| formula | space group | case | method | Sn–neighbour distance averaged over the 12 closest atoms [angstrom] |
|---|---|---|---|---|
| orthorhombic Ag<sub>6</sub>InSn | No. 65 | 1 + 1 superlattice | r²SCAN | 2.979 |